DFT results

DFT (r2SCAN) predicts that Ga2LiAsSe2 (space group I-4m2) has a r2SCAN high-frequency relative permittivity of 6.89.